Computed values

CaCm₂Te₄ in #10 was studied in r2SCAN+rVV10, where its average QTAIM atomic volume of Ca equals 14.8 Å^3, its mean atomic basin volume of curium from Bader analysis equals 21.9 Å^3 and its average QTAIM atomic volume of Te equals 46.9 Å^3.

Within r²SCAN, Ag₃GaLa₆ in #11 is found to have an average QTAIM atomic volume of La of 27.5 Å^3, an average QTAIM atomic volume of Ag of 31.8 Å^3 and an average QTAIM atomic volume of Ga of 34.7 Å^3.

Sr2NiIr3Si4 in P-4m2 was studied in r²SCAN, where its average QTAIM atomic volume of Sr equals 16.2 Å^3, its average QTAIM atomic volume of Ni equals 14.4 Å^3, its average QTAIM atomic volume of Ir equals 25.2 Å^3 and its average QTAIM atomic volume of Si equals 12.9 Å^3.

Am4OBr6 in P63mc was studied in r2SCAN+rVV10, where its average QTAIM atomic volume of Am equals 22.9 Å^3, its average QTAIM atomic volume of O equals 13.5 Å^3 and its average QTAIM atomic volume of Br equals 32.9 Å^3.

IrSi₂Ta₂ in #12 was studied in r²SCAN, where its average QTAIM atomic volume of Ta equals 14.5 Å^3, its average QTAIM atomic volume of Ir equals 20.6 Å^3 and its average QTAIM atomic volume of Si equals 12.9 Å^3.

Within r2SCAN+rVV10, C₁₅H₁₅Cl₂N₃O₄ in #2 is found to have an average QTAIM atomic volume of C of 8.5 Å^3, an average QTAIM atomic volume of H of 6.4 Å^3, an average QTAIM atomic volume of O of 14.6 Å^3, an average QTAIM atomic volume of N of 14.5 Å^3 and an average QTAIM atomic volume of Cl of 30.1 Å^3.

Within r²SCAN, MgPt₈Rh₂ in #12 is found to have an average QTAIM atomic volume of Mg of 4.8 Å^3, an average QTAIM atomic volume of Rh of 13.6 Å^3 and an average QTAIM atomic volume of Pt of 16.6 Å^3.

Sr6Ge2NF in Fm-3m was studied in r2SCAN+rVV10, where its average QTAIM atomic volume of Sr equals 20.8 Å^3, its average QTAIM atomic volume of Ge equals 53.4 Å^3, its average QTAIM atomic volume of N equals 17.9 Å^3 and its average QTAIM atomic volume of F equals 14.1 Å^3.